Calculated properties

La3TaSe7 (Cmcm, #63)
functional: r2SCAN
volume: 27.6 Å³ per atom

TiGe (P2_13, #198)
functional: PBEsol
volume: 15.9 Å³ per atom